* monoclinic Cu₃Al₂ [C2/m, monoclinic], (001) surface, 4.3 Å thick film: EAM (force field) surface energy 1.54 J/m2
* WC-type VN [P-6m2], (11-20) surface, 4.1 Å film: RPBE (remark: doubtful: it includes the strain energy of another functional's geometry) surface energy 2.97 J/m2
* rutile HfO₂, (001) surface, 4.8 Å thick film: r2SCAN surface energy 2.52 J/m2
* TiWC [P3m1], (11-20) surface, 4.5 Å film: LDA (remark: doubtful: it includes the strain energy of another functional's geometry) surface energy 3.74 J/m2
* orthorhombic Ta₂CuAl [Pmmm, orthorhombic], (110) surface, 4.6 Å thick film: PET-OMAD-S (machine-learned potential) surface energy 2.02 J/m2
* orthorhombic CdPdO₂ [Pmna, orthorhombic], (110) surface, 3.5 Å thick film: PBEsol surface energy 1.10 J/m2
* naquite (FeSi), (001) surface, 6.6 Å thick film: rev-vdW-DF2 (remark: doubtful: it includes the strain energy of another functional's geometry) surface energy 2.69 J/m2
* NbW2Si6 [Fmmm], (001) surface, 13.7 Å film: PBE (remark: doubtful: it includes the strain energy of another functional's geometry) surface energy 2.35 J/m2
* IrO2 [P42/mnm], (100) surface, 11.4 Å film: SevenNet-0 (machine-learned potential) surface energy 1.14 J/m2
* trigonal GaAlN₂ [P3m1, trigonal], (11-20) surface, 7.9 Å thick film: PBEsol surface energy 2.14 J/m2
* rhombohedral Cd₃Hg₂S₄Se [R3m, rhombohedral], (11-20) surface, 6.4 Å thick film: r2SCAN (remark: doubtful: it includes the strain energy of another functional's geometry) surface energy 0.38 J/m2
* rock-salt NaCl [Fm-3m], (110) surface, 11.9 Å film: PBEsol surface energy 0.35 J/m2 [measured: NaCl (Fm-3m): surface energy 0.3 J/m² (single crystal)]